1. hexagonal La2SSe2(11-20) surface (space group P-6m2), t_film = 9.3 Å: GGA-PBEsol electron affinity 2.74 eV
2. rhombohedral Li2TaNbO6(11-20) surface (space group R-3), t_film = 7.7 Å: HSE06@PBE electron affinity 3.34 eV
3. MgP2SnS6, nanosheet: rSCAN electron affinity 3.80 eV
4. Si3N4, (0001)-oriented slab, ≈7 Å thick, N → As substitution at the outermost N sites: DFT-LDA electron affinity 4.31 eV
5. trigonal Si2GeSn(11-20) surface (space group P3m1), slab thickness 6.1 Å, H-passivated: AM05 electron affinity 3.03 eV
6. GeS2 (space group P42/nmc), sheet, 2 layers: PBE+D3 electron affinity 4.44 eV
7. trigonal CGeSi6(11-20) surface (space group P3m1), t_film = 9.2 Å: GGA-PBE electron affinity 4.52 eV
8. rhombohedral Tl2O (space group R-3m), nanosheet, 3-layer stack: rev-vdW-DF2 electron affinity 4.08 eV
9. tetragonal ZnI2 (space group P4_2/nmc), nanosheet, 3-layer stack: DFT-LDA electron affinity 3.58 eV
10. hexagonal BaAgAs(11-20) surface (space group P6_3/mmc), t_film = 4.6 Å: WC electron affinity 2.18 eV
11. zinc-blende HgSe(110) surface, t_film = 13.0 Å: HSE electron affinity 4.80 eV
12. 2H-SnS2, nanosheet, 1-layer slab: PBE+D3(BJ) electron affinity 5.19 eV; vs expt.: SnS2 (P-3m1): electron affinity = 4.2 eV
13. rutile-type SiO2(110) surface, t_film = 14.8 Å: GGA-PBEsol electron affinity 4.10 eV; vs expt.: SiO2 (amorphous): electron affinity = 0.9 eV (300 K, approximate)
14. tetragonal ScInN2(110) surface (space group P4/mmm), t_film = 4.6 Å: GGA-PBEsol electron affinity 3.79 eV
15. ScGaAl2N4 (space group P4mm), (110) surface, 8.6 Å film: GGA-PBE electron affinity 3.04 eV
16. monoclinic Al4GeO8(001) surface (space group C2/m), t_film = 7.6 Å: DFT-LDA electron affinity 5.00 eV
17. AlAs, (110)-oriented slab, ~8 Å thick: rVV10 electron affinity 4.32 eV
18. zinc-blende CdO(110) surface, t_film = 10.8 Å: HSE electron affinity 5.12 eV
19. cubic BN(110) surface (space group F-43m), t_film = 7.7 Å: r²SCAN electron affinity 3.76 eV; vs expt.: BN (cubic, F-43m): electron affinity = -0.3 eV
20. HgSO4, substitutional aluminum impurity at the mercury site in a sheet, sublattice concentration 1/4: HSE06@PBE (remark: doubtful) electron affinity 5.60 eV
21. hexagonal La2O3(0001) surface, t_film = 6.2 Å: PBE+D3(BJ) electron affinity 1.80 eV; vs expt.: La2O3 (P-3m1): electron affinity = 1.9 eV
22. rock-salt LiCl(110) surface, t_film = 20.0 Å: RPBE electron affinity 1.53 eV
23. monoclinic BiSbTe3 (space group Cm), nanosheet, 1-layer slab: DFT-LDA electron affinity 4.53 eV
24. YNbO4 (space group P21), (100) surface, 10.2 Å film: GGA-PBEsol electron affinity 4.01 eV